Simulation summary

With r2SCAN+rVV10, we obtain for the band of the umbrella of CH3 bonded to C (mixed with the wag of CH2 bonded to C and N; 2 modes per cell) at the reacting site before the step (O)2Hf(NEtMe)2* + H2O → (O)2Hf(NEtMe)(OH)* + HNEtMe (earlier: Hf(NEtMe)4 binds at O-H and loses NEtMe as HNEtMe, then the grafted group loses NEtMe as HNEtMe to another O-H) on amorphous SiO₂ slab bearing 4.1 OH per square nanometer of surface (1.5 nm² cell) (remark: such values missed their lab check in r2SCAN+rVV10; one small patch, and a learned potential made the glass) a harmonic wavenumber (intensity-weighted mean) of 1389 cm-1.